{"compound": "Sn3Ge3Si10", "space_group": "Cm", "system": "Ga substituting for Ge (site 1 of 3), 1 in 6", "method": "PBEsol", "density of states within about 0.4 eV of the Fermi level [states/eV per atom]": 0.104}
{"compound": "Co1 Ta2", "space_group": "I4/mcm, no. 140", "method": "r²SCAN+rVV10", "density of states within about 0.4 eV of the Fermi level [states/eV per atom]": 0.859}
{"compound": "inverse Heusler Mn2CoGa", "space_group": "F-43m", "system": "Cu substituting for Mn (next to 4 Co and 4 Mn), 1 in 16", "method": "r²SCAN", "density of states within about 0.4 eV of the Fermi level [states/eV per atom]": 0.405, "spin polarisation near the Fermi level [%]": -5.27, "net spin moment of the cell [μB]": 63.47, "largest spin moment on one atom [μB]": 3.720}
{"compound": "B2 C1 Pt2 Y1", "space_group": "I4/mmm, no. 139", "system": "nitrogen at the carbon position (N(C)), 20% N doping", "method": "HSE06", "density of states within about 0.4 eV of the Fermi level [states/eV per atom]": 0.228}